Computed values

According to HSE, a nearest-neighbor Ga_Zr–Nb_Zr pair in monoclinic ZrO2 in P21/c (charge +1, spin 1/2, about C1 symmetry, nucleus: Ga with 6 O at 1.91 to 2.15 Å, part of the defect, 2.15 Å from the atom with the most spin) (remark: a lower, rearranged state exists; the isotropic part lacks core polarization) has an isotropic ⁶⁹Ga hyperfine coupling a of -43.1 MHz and an axial ⁶⁹Ga hyperfine coupling b (A∥ = a + 2b) of -0.74 MHz. At the r²SCAN on HSE06 geometries level, the Os_Ga defect in monoclinic Ga2O3 (charge +1, spin 1, on the Ga site with 6 O at a mean 2.00 Å, about Cs symmetry, nucleus: Ga with 4 O at 1.82 to 1.90 Å, 3.36 Å from the atom with the most spin) (remark: the isotropic part lacks core polarization; in a test radical the isotropic part was over 25% off the all-electron value) shows an isotropic ⁶⁹Ga hyperfine coupling a of 28.1 MHz and an axial ⁶⁹Ga hyperfine coupling b (A∥ = a + 2b) of 1.88 MHz. At the DD-PBE0 on HSE06 geometries level, a nearest-neighbor B_Ga–Sc_Ga pair in GaN (charge +1, spin 1/2, about Cs symmetry, nucleus: Ga with 4 N at 1.92 to 1.96 Å, 1.96 Å from the atom with the most spin) (remark: the isotropic part lacks core polarization) shows an isotropic ⁶⁹Ga hyperfine coupling a of -88.5 MHz and an axial ⁶⁹Ga hyperfine coupling b (A∥ = a + 2b) of 2.96 MHz. At the HSE level, a nearest-neighbor N_P–Si_Ga pair in GaP (charge 0, spin 1/2, about Cs symmetry, nucleus: Ga with 4 P at 2.36 to 2.38 Å, 7.37 Å from the atom with the most spin, mean of 2 alike) (remark: probably depends on the cell's size; the isotropic part lacks core polarization) shows an isotropic ⁶⁹Ga hyperfine coupling a of 114 MHz and an axial ⁶⁹Ga hyperfine coupling b (A∥ = a + 2b) of 2.72 MHz. At the r²SCAN on HSE06 geometries level, a nearest-neighbor Ga_As–Zn_Ga pair in GaAs (charge 0, spin 1/2, about Cs symmetry, nucleus: Ga with 4 As at 2.45 to 2.46 Å, 6.16 Å from the atom with the most spin, mean of 2 alike) (remark: probably depends on the cell's size; the isotropic part lacks core polarization; in a test radical the isotropic part was over 25% off the all-electron value) shows an isotropic ⁶⁹Ga hyperfine coupling a of 12.9 MHz and an axial ⁶⁹Ga hyperfine coupling b (A∥ = a + 2b) of 6.01 MHz. At the r²SCAN on HSE06 geometries level, a nearest-neighbor Al_Ge–Ga_Ge pair in rutile GeO2 in P42/mnm (charge 0, spin 1, about Cs symmetry, nucleus: Ga with 6 O at 1.87 to 2.06 Å, part of the defect, 2.06 Å from the atom with the most spin) (remark: the isotropic part lacks core polarization; in a test radical the isotropic part was over 25% off the all-electron value) shows an isotropic ⁶⁹Ga hyperfine coupling a of -34.7 MHz and an axial ⁶⁹Ga hyperfine coupling b (A∥ = a + 2b) of -0.68 MHz. According to DD-PBE0 on HSE06 geometries, a nearest-neighbor Ga_Al–Mg_Al pair in α-Al2O3 in R-3c (charge +1, spin 1, about C1 symmetry, nucleus: Ga with 6 O at 1.90 to 2.06 Å, part of the defect, 4.86 Å from the atom with the most spin) (remark: the isotropic part lacks core polarization) has an isotropic ⁶⁹Ga hyperfine coupling a of -5.19 MHz and an axial ⁶⁹Ga hyperfine coupling b (A∥ = a + 2b) of 0.46 MHz. At the DD-PBE0 on HSE06 geometries level, the W_Ga defect in monoclinic InGaZnO4 in P2/m (Ga and Zn ordered in rows, charge +1, spin 1, about Cs symmetry, nucleus: Ga with 4 O at 1.88 to 1.90 Å, 3.19 Å from the atom with the most spin) (remark: the isotropic part lacks core polarization) shows an isotropic ⁶⁹Ga hyperfine coupling a of 117 MHz and an axial ⁶⁹Ga hyperfine coupling b (A∥ = a + 2b) of 2.14 MHz. According to r²SCAN on HSE06 geometries, a nearest-neighbor Ga_Si–Ga_Si pair in α-quartz SiO2 in P3221 (charge -1, spin 1/2, about C1 symmetry, nucleus: Ga with 4 O at 1.77 to 1.92 Å, part of the defect, 1.92 Å from the atom with the most spin) (remark: the isotropic part lacks core polarization; in a test radical the isotropic part was over 25% off the all-electron value) has an isotropic ⁶⁹Ga hyperfine coupling a of -74.3 MHz and an axial ⁶⁹Ga hyperfine coupling b (A∥ = a + 2b) of -1.86 MHz.